First-principles data

When Rb substituting for K (site 2 of 2) in K2PbHgCl6 [R3] (1 in 6) is calculated with r²SCAN, the substitution energy is -0.1 eV.
We ran r²SCAN on Sb substituting for V in alpha-V2O5 [Pmmn] (1 in 8) (remark: doubtful) and found that its substitution energy is 4.9 eV.
We ran r²SCAN+rVV10 on Sn substituting for In (next to 3 Co and 3 Cu) in CoCuIn3 [P3m1] (1 in 18) and found that its substitution energy is 0.1 eV.
We ran PET-OMat-S (machine-learned potential) on Ag substituting for Pt (site 1 of 3) in Na3Pt10Si5 [R32] (1 in 20) and found that its substitution energy is 0.6 eV.